## NiMnAs (P4/nmm), (001) surface plane
r2SCAN results
electron work function: 3.86 eV

## AlNi₂ (Fm3̄m), (211) surface plane, ISPIN = 1
PBEsol results
electron work function: 4.22 eV

## GaIn₂Mg₅ (I4/mcm), (301) surface plane
r2SCAN results
electron work function: 3.81 eV

## Re₂WTi (R3̄m), (0001) surface plane
PBEsol results
electron work function: 3.90 eV

## Al₂TbGe₂ (P3̄m1), (011̄1) surface plane
r2SCAN results
electron work function: 3.47 eV

## Li4NbO4 (I4/m), (001) surface
r2SCAN results
electron work function: 3.72 eV

## ZnIr₂Ti (Fm3̄m), (331) surface plane
r2SCAN results
electron work function: 4.38 eV

## Sc₇Y₆Te₈Se₆ (R3̄), (31̄2̄4) surface plane
r2SCAN results
electron work function: 2.87 eV

## Sc₃As₂Te (P6₃/mmc), (0001) surface plane
r2SCAN results
electron work function: 4.57 eV

## Hf₄SbN₄Br₂ (R3̄m), (0001) surface plane
r2SCAN+rVV10 results
electron work function: 4.68 eV

## Nb₂Ti (P2₁/m), (211) surface plane
r2SCAN+rVV10 results
electron work function: 4.56 eV

## LaC2 (Immm), (110) surface
r2SCAN+rVV10 results
electron work function: 2.70 eV

## G-phase Al₁₂Mn, (100) surface plane
r2SCAN results
electron work function: 4.02 eV

## SnAuCa (F4̄3m), (310) surface plane
r2SCAN results
electron work function: 3.47 eV

## Ni₇Fe₃Gd₂ (C2/m), (112) surface plane
r2SCAN results
electron work function: 3.88 eV

## VB₃ (R3̄m), (011̄2) surface plane
r2SCAN results
electron work function: 5.10 eV

## Hf₃BN₂ (Immm), (105) surface plane
r2SCAN results
electron work function: 2.86 eV

## CoTaHf (P4/mbm), (101) surface plane, ISPIN = 1
r2SCAN results
electron work function: 4.06 eV

## Rh₃Li₂Si₅ (Ibam), (011) surface plane
r2SCAN results
electron work function: 4.59 eV

## Re₂MoB₆ (Cmcm), (310) surface plane
r2SCAN results
electron work function: 4.58 eV

## Lu2ZrN3 (P-3m1), (10-12) surface
r2SCAN results
electron work function: 1.91 eV

## WTc2H (Immm), (110) surface
r2SCAN+rVV10 results
electron work function: 5.03 eV

## A15 Ta₃Ge, (111) surface plane
r2SCAN results
electron work function: 3.97 eV

## L12 Ni₃Ti, (111) surface plane, ISPIN = 1
r2SCAN results
electron work function: 4.96 eV

## Ir₃Sm₅ (P4/ncc), (201) surface plane
r2SCAN results
electron work function: 2.82 eV

## SrLi₂O (P4/nmm), (001) surface plane
r2SCAN results
electron work function: 2.66 eV

## AlNbZr₂ (Cmcm), (001) surface plane
r2SCAN results
electron work function: 4.13 eV

## BeRuYB (Pna2₁), (110) surface plane
r2SCAN results
electron work function: 2.62 eV

## MoSi2-type ReSi₂, (110) surface plane
r2SCAN results
electron work function: 4.67 eV
experiment: ReSi2 (phase not stated): work function = 3.64 eV (thermionic emission)

## TaY₄N₅ (C2/m), (312̄) surface plane
r2SCAN results
electron work function: 1.66 eV

## Ga₃Pt₂ (P3̄m1), (101̄0) surface plane
r2SCAN results
electron work function: 4.54 eV

## Hf₃CaS₆ (C2/m), (101̄) surface plane
r2SCAN+rVV10 results
electron work function: 3.88 eV